Computed values

According to one-shot HSE06 on r2SCAN+rVV10 orbitals and geometries, a vacuum-separated HfO₂ (-101) slab containing 8 cation layers and constructed from the monoclinic structure (space group P21/c) (ε∥ = +3% (biaxial), no surface passivation) (remark: not checked against measurements) has a γ_surf (mean of both faces, relative to the equally strained crystal) of 1.3 J/m², an energy with respect to strain-free monoclinic bulk (P21/c) of 461.4 meV per cation and a total energy of the uncleaved crystal at matching strain relative to that of undeformed monoclinic bulk (space group P21/c) of 78.3 meV per cation.
According to LDA on r2SCAN+rVV10 geometries, a vacuum-separated ZrO₂ (011) slab containing 3 cation layers and constructed from the monoclinic structure (space group P21/c) (without adsorbed species) (remark: not checked against measurements) has a γ_surf (mean of both faces) of 1.8 J/m², a relative energy ΔE referenced to monoclinic P21/c bulk of 1447.5 meV per cation and an absolute value of the vacuum-level discontinuity across the film of 0.60 eV.